First-principles data

According to CCSD(T)//PBE0-D3(BJ), the gas-phase reaction HfBr4 → HfBr3 + Br (remark: not checked against measurements) has a ΔrH(298 K) of 436.4 kJ mol⁻¹.
According to ωB97M-V/C-PCM//B3LYP-D4, the aqueous oxidation of the Si-H bond of SiH-H on an edge of a ten-atom cage cut from silicon and capped with H, as on a (100) face (a cluster model of silicon) by H2O2 (stepwise oxidation mechanism, 3 additional explicit waters, etchant concentration 1 mol/L) (remark: this method missed its lab check) has a reactant-complex free energy at 25 °C, referenced to the free reactants of 38.8 kJ mol⁻¹, a relative Gibbs energy of the intermediate adduct (25 °C, separated reactants taken as zero) of 111.2 kJ mol⁻¹, a relative Gibbs energy of TS2 at 25 °C (forming H–O, breaking Si–H and O–O, separated reactants = 0) of 142.9 kJ mol⁻¹ and a Gibbs free energy change from the separated reactants to the product complex at 25 °C of -385.6 kJ mol⁻¹.
At the LDA on r2SCAN+rVV10 geometries level, a substrate-free Hf₀.₅Zr₀.₅O₂ film with a thickness of 6 cation layers, cut parallel to the (010) plane of the polar Pca21 crystal ([001] polar axis, Hf and Zr on alternating atomic planes, NH₃ adsorbed on both surfaces at 2 per 27 Å² each) (remark: not checked against measurements) shows a specific surface energy (mean of both faces, relative to the crystal and free NH3 at 0 K) of 0.03 J/m2, a ΔE vs. bulk m-phase (P21/c) and free NH₃ at 0 K of 51.5 meV per cation, an E(parent bulk) − E(monoclinic P21/c bulk) of 43.3 meV per cation and an average adsorption energy E_ads per NH₃ molecule, referenced to the clean slab (negative if favourable) of -1.654 eV.
According to r2SCAN with HSE06 band edges, a substitutional Ru impurity at the B site (RuB) in zinc-blende boron nitride (growth conditions chosen to minimise the dopant's formation energy, chemical potentials of 0 eV (Ru) and -1.6 eV (B) referenced to the elements) (remark: not converged with the cell's size; not checked against measurements) has a defect formation energy at the valence band maximum (q = +1) of 6.01 eV, a defect formation energy at the valence band maximum (q = 0) of 9.55 eV, a defect formation energy at the valence band maximum (q = -1) of 14.21 eV, a defect formation energy at the valence band maximum (q = -2) of 19.71 eV and a defect formation enthalpy with the Fermi energy at midgap of 8.91 eV.
According to LAK on r2SCAN geometries, an O atom (bonded to 3 In and 1 Zn at 1.96 to 2.19 Å) in amorphous mixed oxide of indium, gallium and zinc in the atomic proportions 2:1:2 (melt-quench model no. 2, without defects) (remark: such values missed their lab check; a learned potential made the glass) has a nuclear quadrupole coupling constant C_Q of ¹⁷O of 2.50 MHz.
At the r2SCAN + SOC + Boltzmann transport with a constant mean free path level, LiHg₃ in P6₃/mmc (r²SCAN geometry) (remark: the same calculation in r2SCAN missed its lab check) shows a 295 K ordinary Hall coeff. (low field, B along a, − for electrons, + for holes) of -1.15 ×10⁻¹⁰ m³/C, a low-field ordinary RH (295 K, H ∥ c) of -0.411 ×10⁻¹⁰ m³/C and a direction-averaged initial slope dρ_H/dB of the ordinary Hall resistivity at 295 K (negative if electron-like) of -0.901 ×10⁻¹⁰ m³/C.
According to r2SCAN-D4//ωB97X-D3(BJ), the reaction WOCl₂(g) + e⁻ → WCl₂⁺(g) + O(g) + 2e⁻ (remark: not checked against measurements; a ground state's spin is unsure) has a thermochemical threshold at 0 K of 15.75 eV.
At the transition-state theory on r2SCAN+rVV10 level, the reaction N-H* + MoCl5 → N-MoCl4* + HCl at a full inhibitor layer of (dimethylamino)trimethylsilane (bound by SiMe3(NMe2) + H* → SiC3H9* + C2H7N; 2.5 per nm²), less one molecule per cell, on amorphous Si₂N₂O slab bearing NH₂ (1.7 nm⁻²), OH (3.4 nm⁻²) and NH (3.4 nm⁻²) (1.18 nm² surface unit cell, gas-phase pressure of 10 Pa) (remark: not checked against measurements; its edge-sharing tetrahedra may be unusually reactive; one patch of a glass that a learned potential made; the slab has a lower form; with estimated vibrations) shows a lg(A/s⁻¹) for the forward reaction of the adsorbed reactant, T = 400 °C of 11.0 and a log10 of the forward rate constant from the adsorbed state (s⁻¹) at 400 °C of 4.4.
At the transition-state theory on ωB97M-V//r2SCAN+rVV10 level, the reaction [C2H5O]* + HfI4 → I* + [C2H5O]HfI3 at a full inhibitor layer of ethanol (bound by EtOH + OH* → C2H5O* + H2O; 5.9 per nm²) on amorphous HfO₂ with 6.7×10¹⁴ OH/cm² (1.19 nm² surface unit cell, gas-phase pressure of 10 Pa) (remark: not checked against measurements; from a constrained structure, not a true saddle; one patch of a glass that a learned potential made; the products lie above the transition state; with estimated vibrations) shows a log10 of the forward rate constant from the adsorbed state (s⁻¹) at 250 °C of 12.7 and a log10 of the probability of reaction per gas-surface collision at 250 °C of -0.1.
At the DFT (r2SCAN) level, glide on (001) with slip vector 1/2[110] in boron monophosphide in F-43m (cut between adjacent atomic planes with a spacing of 1.13 Å) shows a slip vector magnitude of 3.208 Å.
At the rev-vdW-DF2//r2SCAN+rVV10 level, the reaction HF(g) → F(surface) + 1/2 H2(g) on InP(110) + 10.9 F/nm² (adsorbed on the bare surface) (1.47 nm² surface cell) (remark: r2SCAN+rVV10 missed its lab check on metals; a rebuilt layer, which a real surface needn't reach) shows a ΔEr averaged over coverage from 0 to this value of -0.58 eV.
At the hybrid DFT (HSE06) level, the hydrogen-decorated indium vacancy close to the a-Al₂O₃/bixbyite-In₂O₃(001) interface (in the bixbyite In₂O₃ region, d = 3.7 Å from interface 1) (remark: one site in one model; not checked against measurements) shows a H binding energy relative to the gas-phase atom (positive when bound, electron chemical potential at the CBM of bixbyite In₂O₃) of 4.80 eV.
At the ωB97M-V//ωB97X-D3(BJ) level, the reaction SiCl₂(NH₃)(g) + e⁻ → SiCl(NH₃)⁺(g) + Cl(g) + 2e⁻ (remark: not checked against measurements) shows a thermochemical threshold at 0 K of 10.57 eV.
According to DFT (r2SCAN), CoAl in Pm-3m (in tension along [111], other stresses relaxed) (remark: run without spin, though a magnetic state lies lower at the highest stress) has a σ_true at 1% tensile strain of 3.71 GPa, a σ_true at 2.5% tensile strain of 8.68 GPa, a σ_true at 5% tensile strain of 15.6 GPa, a σ_true at 7.5% tensile strain of 21.0 GPa, a σ_true at 10% tensile strain of 25.1 GPa and a σ_true at 12.5% tensile strain of 28.1 GPa.
At the optB88-vdW//rev-vdW-DF2 level, atomic Cl adsorbed on Si-terminated NiSi2(111) (remark: the same calculation in rev-vdW-DF2 missed its lab check) shows a surface binding energy of the adsorbate, Eb (negative if bound) of -3.57 eV and a formation energy relative to HCl(g) and H₂(g) of -1.36 eV.
According to ωB97X-D3(BJ), gaseous LaOF (name: fluorooxolanthanum) has a zero-point vibrational energy of 0.090 eV.
According to CCSD(T)//ωB97X-D3(BJ), the gas-phase dissociation AlHMe2 → AlHMe + CH3 (remark: not checked against measurements) has a bond dissociation energy (BDE) at 0 K of 3.52 eV.
At the ωB97M-V/C-PCM//B3LYP-D4 level, the aqueous cleavage of the Si-H bond of Si(SiH3)3-H (a cluster model of silicon) by HF2⁻ with NH4⁺ (3 additional explicit water molecules, 1 M preassociated etchant, associative pathway) (remark: this method missed its lab check) shows a largest free energy barrier at 25 °C measured from the reactants or any preceding minimum of 94.4 kJ mol⁻¹ and a log10 of the per-bond transition state theory rate in s⁻¹ at 25 °C with 1 M preformed etchant complex of -3.7.
According to DFT (r2SCAN), ceric oxide in Fm-3m (fluorite structure, (001)[110] shear, other stress components relaxed) (remark: not checked against measurements; in r2SCAN an instability sets in before the peak) has an engineering shear strain at peak shear stress of 29.8 %.
According to hybrid DFT (HSE06), interstitial H near the interface of Si₀.₇₅Ge₀.₂₅ strained to Si(001) (site 4.1 Å into the Si₀.₇₅Ge₀.₂₅ layer from interface 1, +1 charge state bonded to 1 Ge + 1 Si, -1 charge state bonded to 1 Si) (remark: one site in one model; this method missed its lab check; includes rebonding) has a ΔQ (+1/-1) of 7.0 amu^½ Å.
At the r2SCAN+rVV10 level, a perovskite cell of 8 CaTiO₃ units with co-substitution of 1 Ti by Ta and 1 O by N (most favorable arrangement found, cell and ions relaxed, space group P1, referred to pseudo-cubic axes a ≤ b ≤ c) (remark: not checked against measurements; functionals disagree on how polar it is; the cell is polar, so this may be a frozen ferroelectric's response; includes local shifts around the defects) shows a formal-charge ionic polarization of 6.4 μC/cm2.
According to ωB97M-V//ωB97X-D3(BJ), the gas-phase dissociation GaCl2(StBu)⁻ → GaCl2⁻ + StBu (remark: not checked against measurements) has a ΔE of dissociation at 0 K of 1.69 eV.
At the r2SCAN+rVV10 level, the reaction SiHCl3(g) → SiHCl2* + Cl* (dissociative adsorption; SiHCl2 goes to the Ge atom and Cl to the Si atom) at the two atoms of one dimer (bare Si and bare Ge) on otherwise H-covered Si(001)-2×1 (2.36 nm² cell) shows a ZPE shift of the forward reaction barrier, from the adsorbed state of -0.01 eV, a ZPE correction to the transition state energy, referenced to the separated reactants of 0.00 eV, a ZPE correction to the adsorption energy of the unreacted adsorbed state of 0.01 eV and a ZPE correction to the reaction energy, separated reactants → product of 0.02 eV.
At the r2SCAN-D4//PBE0-D3(BJ) level, the gas-phase reaction HfMe(OMe)3 → HfMe(OMe)2 + OMe (remark: not checked against measurements) shows a bond dissociation enthalpy (BDE) at 298 K of 486.8 kJ mol⁻¹.
At the transition-state theory on optB88-vdW//r2SCAN+rVV10 level, the reaction O-H* + Ru(tmm)(CO)3 → O-Ru(CO)3(tmm·H)* (Ru(tmm)(CO)3 = tricarbonyl(trimethylenemethane)ruthenium) at a full inhibitor layer of bis(dimethylamino)dimethylsilane (bound by SiMe2(NMe2)2 + H* → SiC4H12N* + C2H7N; 3.1 per nm²), less one molecule per cell, on amorphous Ta₂O₅ with 4.7×10¹⁴ OH/cm² (1.27 nm² surface unit cell, gas-phase pressure of 10 Pa) (remark: not checked against measurements; from a constrained structure, not a true saddle; one patch of a glass that a learned potential made; the product can fall back, so it assumes a further step that takes 1 s; the slab has a lower form; with estimated vibrations) shows a log10(net TOF / s⁻¹) at 150 °C, without competing reactions of -9.8, a log10(net TOF / s⁻¹) at 250 °C, without competing reactions of -10.7 and a log10(net TOF / s⁻¹) at 350 °C, without competing reactions of -11.3.
According to scalar-relativistic CCSD(T), the isolated neutral Tc–Hf diatomic system (head-on impact, CM-frame energies, lowest electronic state obtained) (remark: not checked against measurements) has a r_min at 300 eV of 0.929 Å, a r_min at 1000 eV of 0.705 Å and a r_min at 3000 eV of 0.521 Å.
According to RPBE, Mo6 cluster on Co(0001) (lowest-lying isomer found, unreacted with the support) (remark: the same calculation in r2SCAN+rVV10 missed its lab check; a larger cell may hold a lower, longer shape; rests on an intact structure that is metastable against reacting with the surface) has a −E_form per atom of the adsorbed cluster, relative to isolated adatoms (positive = stable) of 1.00 eV, an E_(N−1) + E1 − EN (adsorbed clusters and isolated adatom) of 1.51 eV, an excess energy per atom relative to the bulk metal of 1.24 eV, an Eb/n relative to isolated gas-phase atoms (positive = bound) of 4.41 eV, an energy to split into supported clusters of 4 and 2 atoms of 1.37 eV and an energy to split into supported clusters of 3 and 3 atoms of 1.23 eV.
At the r2SCAN-D4//ωB97X-D3(BJ) level, gaseous SiHClBrI (name: bromochloroiodosilane) (remark: this method's mean absolute error is over its lab check's limit) shows an ionisation energy (vertical) of 9.71 eV.
At the DFT-PBEsol level, the (41-53) twin interface in Ru (hcp) (remark: the same calculation in r2SCAN missed its lab check) shows a grain boundary energy of 2.346 J/m2.
At the r2SCAN+rVV10 level, thiophene adsorbed on α-quartz SiO2(0001) with 9.7 geminal silanols per nm² (non-dissociative adsorption, θ = 0.70 nm⁻²) shows a shortest nonbonded S···O distance between adsorbate S and surface O of 3.39 Å.
At the DFT (LDA) level, Zr-substituted Pca2₁ HfO₂, 50% of cation sites (fully relaxed (zero stress), one Hf₁₆Zr₁₆O₆₄ SQS realization, single ferroelectric domain, Voigt axes 1 ∥ long lattice vector and 3 ∥ P counted from fluorite) (remark: not checked against measurements) shows an elastic stiffness constant C11 of 419 GPa, an elastic stiffness constant C22 of 407 GPa, an elastic stiffness constant C33 of 388 GPa, an elastic stiffness constant C23 of 137 GPa, an elastic stiffness constant C13 of 133 GPa and an elastic stiffness constant C12 of 171 GPa.
According to DFT (r2SCAN), an In atom (bonded to 5 O and 2 H; to 5 O without the defect; 2.26 Å from the defect) at an O vacancy holding two H (charge 0; as two H on metals; the missing O was bonded to 3 In and 1 Ga; nearest metals Ga at 1.9 Å, In at 2.3 Å, In at 2.3 Å, In at 2.4 Å and In at 3.5 Å) in amorphous mixed oxide of indium, gallium and zinc in the atomic proportions 5:1:3 (remark: not checked against measurements; a learned potential made the glass; with the core hole its sign may differ) has an initial-state contribution to the In 1s binding energy shift from the average over In atoms in the defect-free film of 0.57 eV and an initial-state ΔBE(In 1s) vs. the same atom without the defect of 0.41 eV.